First-principles data

crystal, symmetry, case, method, remark, result, experiment
C3HfNbTa, P3m1, "neutral Hf-on-Nb antisite, relative to the pure elements, supercell of 24 atoms", PET-OMat-S (machine-learned potential), -, formation enthalpy -1.00 eV, -
C3Si2Sn(100) surface, Imm2, film thickness 9.7 Å, HSE06@PBE, -, calculated band gap 1.05 eV, -
TaWS3Te, P3m1, -, r2SCAN+rVV10, doubtful: it includes the strain energy of another functional's geometry, E_f -0.86 eV/atom, -
HgSSeZn(11-20) surface, R3m, film thickness 16.3 Å, hybrid DFT (HSE06), -, calculated band gap 1.73 eV, -
In2AsSb, P3m1, "(11-20) surface, 6.8 Å film", HSEsol, -, valence band maximum below the vacuum level 5.45 eV, -
low cristobalite (O2Si), -, "(001)-oriented surface, film thickness 10.7 Å", DFT (LDA), -, valence band maximum below the vacuum level 8.39 eV, O2Si (amorphous): ionisation energy = 9.4 eV
CoDySi, Pnma, -, SevenNet-l3i5 (machine-learned potential), -, E_f -0.75 eV/atom, -
Mo6SnS8, R-3, "Se substituting for S (3-fold site), 6.25% Se", DFT (PBEsol), -, cell parameter a 9.056 Å; c lattice constant 11.41 Å; mean dopant–neighbour distance over the 3 closest atoms 2.490 Å; volumetric strain based on volume per atom 0.653 %, -
RhPt, R-3m, "(10-10) surface, 3.9 Å film", DFT (PBEsol), -, surface energy per unit area 2.43 J/m2, -
Mn2Sb(100) surface, P4/nmm, film thickness 9.7 Å, DFT (LDA), not the ground state, net spin moment 1.88 Bohr magnetons per atom, -
BiNi2SbY2, R3m, -, BLYP, doubtful: it includes the strain energy of another functional's geometry, E_f -0.74 eV/atom, -
GaIn3P3Sb, R3m, -, DFT (r2SCAN), -, B_0 64 GPa, -